[HSE] As4Sc5Se in #71, neutral oxygen in an interstitial position (O_i), 30-atom simulation cell, with respect to the elemental phases (remark: doubtful: it includes the strain energy of another functional's geometry): ΔE_f = -2.1 eV
[r²SCAN] Ga7P3As3Sb in Cm, neutral Ga vacancy (site 6 of 7), 42-atom cell, from the pure elements: ΔE_f = 3.7 eV
[r²SCAN] Mg15Sb in #187, neutral antisite antimony on the magnesium sublattice (Sb_Mg) (site 2 of 5), 48-atom host supercell, Sb-rich regime (remark: doubtful): ΔE_f = -0.4 eV
[GGA-PBEsol] CCr2Hf4N5 in #164, neutral missing hafnium atom (V_Hf) (next to 3 C and 3 N), 48-atom simulation cell, with respect to the elemental phases: ΔE_f = 5.0 eV
[r2SCAN+D3(BJ)-ATM] Pd3PtSr2 in #166, neutral hydrogen in an interstitial position (H_i), 24-atom simulation cell, with respect to the elemental phases: ΔE_f = 0.0 eV
[HSE] Ba2Mg3Al in R-3m, neutral Mg interstitial, 24-atom cell, from the pure elements (remark: doubtful: it includes the strain energy of another functional's geometry): ΔE_f = 0.5 eV
[r²SCAN] Cd6SSe2Te3 in C222, neutral Se vacancy, 24-atom cell, from the pure elements: ΔE_f = 2.9 eV
[OFR2] AgBi2O6Pt in #146, neutral hydrogen in an interstitial position (H_i), 30-atom simulation cell, with respect to the elemental phases (remark: doubtful: it includes the strain energy of another functional's geometry): ΔE_f = -0.9 eV